Calculated properties

Calculations on the V_Ge–V_Ge center in diamond-cubic germanium in Fd-3m, No. 227 (at the measured lattice, charge -3, spin 1/2, about C1 symmetry, nucleus: Ge with 3 Ge at 2.50 to 2.52 Å, 5.36 Å from the atom with the most spin) with HSE (remark: probably depends on the cell's size; sensitive to the k-mesh; the isotropic part lacks core polarization) yield an isotropic ⁷³Ge hyperfine coupling a of -49.7 MHz and an axial ⁷³Ge hyperfine coupling b (A∥ = a + 2b) of -0.90 MHz.
Calculations on the V_Ge–V_O center in rutile germanium(IV) oxide (charge -1, spin 1/2, about Cs symmetry, nucleus: Ge with 6 O at 1.75 to 1.99 Å, 4.3 Å from the atom with the most spin) with PBEsol on HSE06 geometries (remark: the isotropic part lacks core polarization) yield an isotropic ⁷³Ge hyperfine coupling a of 2.20 MHz and an axial ⁷³Ge hyperfine coupling b (A∥ = a + 2b) of 0.00 MHz.
Calculations on a vacancy of Ge in zinc-blende SiGe in F-43m (an ordered alloy, charge -3, spin 1/2, about C2v symmetry, nucleus: Ge with 4 Si at 2.40 to 2.43 Å, 6.51 Å from the atom with the most spin, mean of 2 alike) with r2SCAN on HSE06 geometries (remark: a lower, rearranged state exists; the state is in doubt; the isotropic part lacks core polarization) yield an isotropic ⁷³Ge hyperfine coupling a of -5.30 MHz and an axial ⁷³Ge hyperfine coupling b (A∥ = a + 2b) of -0.95 MHz.